Computed values

r2SCAN+rVV10 run on orthorhombic ZnSnSbP (I2_12_12_1) finished: shear modulus μ = 33 GPa, elastic modulus (E) = 83 GPa
r2SCAN run on tetragonal CeNiGa6 (P4/mmm) finished: ε at σ_max in tension = 16 %, ideal tensile strength along the c axis = 8.88 GPa
r2SCAN run on monoclinic BaAl4O7 (C2/c) finished: calculated E_gap = 4.34 eV
r2SCAN run on tetragonal Fe3Ni12Zn (P4/mmm) finished: V/N = 10.9 Å³/atom